{"compound": "CuAlI4", "system": "sheet, -0.5% biaxial strain in its plane", "method": "MACE-MPA-0 (machine-learned potential)", "remark": "without LO-TO splitting", "maximum zone-center phonon frequency (no LO-TO splitting) [cm^-1]": 285}